Computed values

gas-phase conversion of SiI₃CH₃ to SiI₄ via protonolysis by HI with release of CH₄; ωB97X-D3(BJ); S(TS) − S(separated reactants) at 298 K and 1 bar on the singlet spin surface -150.6 J/(mol K); ZPVE term in the enthalpy barrier for the singlet channel with respect to infinitely separated reactants 3.6 kJ/mol
vtms adsorbed on Al/Cu-terminated η2-CuAl(001) (axes b < c < a), vtms: vinyltrimethylsilane, SiC5H12; RPBE//rev-vdW-DF2 (remark: the same calculation in rev-vdW-DF2 missed its lab check); energy of adsorption (negative = exothermic) -0.66 eV; ΔE_form with CH₄, SiH₄ and H₂ gases as the energy reference 3.02 eV